Simulation summary

Task: estimate the r2SCAN+D3(BJ) result for TaSeTe (space group P3m1).
Answer: cell volume per atom 24.5 Å^3/atom

Q: What does DFT (r2SCAN) give for a K dopant on a Sr site in perovskite FeSrO<sub>3</sub> (1 in 8)?
A: The electronic density of states near the Fermi level (within about 0.4 eV) is 0.148 states/eV per atom, the degree of spin polarisation around E<sub>F</sub> is 3.84 % and the highest spin moment of any atom is 3.233 μB.

Task: estimate the hybrid DFT (HSE06) result for Y substituting for Nb in B-Nb2O5 (space group C2/c) (1 in 8) (remark: doubtful: it includes the strain energy of another functional's geometry).
Answer: energy of substitution 3.71 eV

Task: estimate the MACE-MPA-0 (machine-learned potential) result for Fe<sub>2</sub>LaPN (space group Cmcm).
Answer: bulk modulus B<sub>0</sub> 117 GPa

Q: What does BEEF-vdW give for the (11-20) surface of Mg2Cd2Se3Te (space group R3m) (10.8 Å film)?
A: The CBM depth below vacuum is 4.14 eV.

Q: What does r2SCAN+D3(BJ) give for Sn<sub>3</sub>Ta<sub>2</sub>Se<sub>10</sub> (space group P-1)?
A: The a is 3.683 Å, the unit-cell parameter b is 7.234 Å and the lattice parameter c is 14.41 Å.

Task: estimate the r2SCAN+D3(BJ)-ATM result for the (0 1 0) Zn<sub>2</sub>BeS<sub>3</sub> surface (space group Imm2) (21.9 Å film).
Answer: surface energy per unit area 0.73 J/m2

Q: What does MACE-MPA-0 (machine-learned potential) give for a Se dopant on a P site (next to 1 Al and 3 In) in Al<sub>3</sub>InP<sub>2</sub>As<sub>2</sub> (space group P3m1) (1 in 18)?
A: The energy of substitution is -0.33 eV.

Q: What does SOGGA give for Sn3BiTe4 (space group R-3m)?
A: The electronic density of states near the Fermi level (within about 0.4 eV) is 0.489 states/eV per atom.

Task: estimate the hybrid DFT (HSE06) result for a (10-11) film of IrPd2Sn4 (about 11 Å thick (on the ordered crystal's own axes), with Pb for the outermost Sn).
Answer: electronic density of states near the Fermi level (within about 0.2 eV) 0.370 states/eV per atom

Q: What does DFT (LDA) give for an ultrathin sheet of ZrSHBr (space group R3m) (2 layers) (remark: doubtful)?
A: The ionization potential is 6.84 eV.

Task: estimate the BEEF-vdW result for the (10-10) surface of CmCl3 (space group P63/m) (6.4 Å film).
Answer: highest spin moment of any atom 6.690 μB